Calculated properties

r2SCAN+rVV10 predicts that vacancy-compensated Y-doped Pca2₁ ZrO2 (Y on 6.25% of cation sites, vacancies on 1.56% of O sites) with the dopants filling adjacent cation planes normal to b in turn (stress-free, Zr30Y2O63 cell) has an Y effective coordination number of 6.4, a mean bond length around Y of 2.263 Å, a Zr effective coordination number of 6.6, a mean bond length around Zr of 2.143 Å, an O effective coordination number of 3.4 and a mean bond length around O of 2.147 Å.
r2SCAN+rVV10 gives a Pbcn-phase HfO2 supercell with substitutional doping of 12.5 Y per 100 cations and 6.25 F per 100 anions (stress-free, one quasi-random Hf28Y4O60F4 cell) an Y effective coordination number of 6.2, a mean bond length around Y of 2.247 Å, a Hf effective coordination number of 5.8, a mean bond length around Hf of 2.082 Å, an O effective coordination number of 2.9 and a mean bond length around O of 2.089 Å.
r2SCAN+rVV10 gives polar orthorhombic (Pca21) Hf0.5Zr0.5O2 with Y on 6.25% of the cation sites and compensating vacancies on 1.56% of the O sites (clamped to the polar phase's (111) plane at +3% biaxial strain, in its own lowest orientation, one quasi-random Hf15Zr15Y2O63 cell) an Y effective coordination number of 6.4, a mean bond length around Y of 2.282 Å, a Hf effective coordination number of 6.5, a mean bond length around Hf of 2.141 Å, a Zr effective coordination number of 6.3 and a mean bond length around Zr of 2.146 Å.
r2SCAN+rVV10 predicts that HfO2:Y,Gd (P21/c monoclinic), Y on 3.12% and Gd on 3.12% of cation sites, compensating vacancies on 1.56% of O sites (stress-free, one quasi-random Hf30YGdO63 cell) has an Y effective coordination number of 6.7, a mean bond length around Y of 2.249 Å, a Hf effective coordination number of 6.6, a mean bond length around Hf of 2.125 Å, a Gd effective coordination number of 5.9 and a mean bond length around Gd of 2.254 Å.
r2SCAN+rVV10 predicts that monoclinic (P21/c) ZrO2 with Y on 6.25% of the cation sites and Ta on 6.25% of the cation sites (clamped to the polar phase's (001) plane at 0% biaxial strain, in its own lowest orientation, one quasi-random Zr28Y2Ta2O64 cell) has an Y effective coordination number of 6.8, a mean bond length around Y of 2.252 Å, a Zr effective coordination number of 6.7, a mean bond length around Zr of 2.141 Å, a Ta effective coordination number of 6.6 and a mean bond length around Ta of 2.045 Å.
r2SCAN+rVV10 predicts that Y-doped polar orthorhombic (Pca2_1) HfO2 with Y on 6.25% of cation sites, compensating vacancies on 1.56% and uncompensated vacancies on 3.12% of the O sites (stress-free, one quasi-random Hf30Y2O61 cell) (remark: an electronic state is unsure) has an Y effective coordination number of 6.4, a mean bond length around Y of 2.256 Å, a Hf effective coordination number of 6.5, a mean bond length around Hf of 2.125 Å, an O effective coordination number of 3.4 and a mean bond length around O of 2.130 Å.
r2SCAN+rVV10 predicts that non-polar orthorhombic (Pbcn) HfO2 with Y on 12.5% of the cation sites and Nb on 12.5% of the cation sites (stress-free, one quasi-random Hf24Y4Nb4O64 cell) has an Y effective coordination number of 5.8, a mean bond length around Y of 2.222 Å, a Hf effective coordination number of 5.8, a mean bond length around Hf of 2.081 Å, a Nb effective coordination number of 5.5 and a mean bond length around Nb of 1.976 Å.
r2SCAN+rVV10 gives monoclinic P21/c Hf0.5Zr0.5O2 co-doped with Y (3.12%) and Ta (3.12%) on the cation sublattice (stress-free, one quasi-random Hf15Zr15YTaO64 cell) an Y effective coordination number of 6.8, a mean bond length around Y of 2.250 Å, a Hf effective coordination number of 6.7, a mean bond length around Hf of 2.128 Å, a Zr effective coordination number of 6.7 and a mean bond length around Zr of 2.140 Å.
r2SCAN+rVV10 gives P42/nmc ZrO2 containing 6.25 cation% Y, 3.12 cation% Si and compensating vacancies on 1.56% of O sites (stress-free, one quasi-random Zr29Y2SiO63 cell) an Y effective coordination number of 7.6, a mean bond length around Y of 2.311 Å, a Zr effective coordination number of 6.6, a mean bond length around Zr of 2.149 Å, a Si effective coordination number of 4.0 and a mean bond length around Si of 1.644 Å.
r2SCAN+rVV10 predicts that rutile TiO2 with 2 Y for Ti and 1 O vacancy in 8 formula units (lowest arrangement found, (110) film at -2% biaxial strain, space group P1) (remark: not checked against measurements; for one orientation of the dopants) has an effective coordination number (ECoN) of Y of 5.7, a maximum deviation of yttrium from its ideal crystallographic position of 0.31 Å and a maximum deviation of oxygen from its ideal crystallographic position of 0.39 Å.
r2SCAN+rVV10 gives tetragonal ZrO2:Y,Nb (P42/nmc, 6.25% Y and 6.25% Nb relative to all cations) (clamped to the polar phase's (001) plane at -2% biaxial strain, in its own lowest orientation, one quasi-random Zr28Y2Nb2O64 cell) an Y effective coordination number of 7.8, a mean bond length around Y of 2.304 Å, a Zr effective coordination number of 6.7, a mean bond length around Zr of 2.148 Å, a Nb effective coordination number of 4.3 and a mean bond length around Nb of 1.920 Å.
r2SCAN+rVV10 gives monoclinic (P21/c) ZrO2 with Y on 12.5% of the cation sites and compensating vacancies on 3.12% of the O sites (stress-free, one quasi-random Zr28Y4O62 cell) an Y effective coordination number of 6.6, a mean bond length around Y of 2.278 Å, a Zr effective coordination number of 6.5, a mean bond length around Zr of 2.136 Å, an O effective coordination number of 3.4 and a mean bond length around O of 2.148 Å.